Formula & System & Method & Remark & Surface-normal component of the infrared intensity per cell [km/mol] \\
\hline
a-SiO2 surface at a coverage of 4.1 OH/nm² & band of the symmetric Si-Cl stretch of Cl bonded to Si (one mode per cell) at the reacting site before the step O-H* + O-SiCl3* → (O)2SiCl2* + HCl (earlier: SiCl4 binds at O-H and loses Cl as HCl), supercell cross-section 1.5 nm² & rev-vdW-DF2 & not checked against measurements; one small patch, and a learned potential made the glass; less sure, as it couples to atoms that were held & 14 \\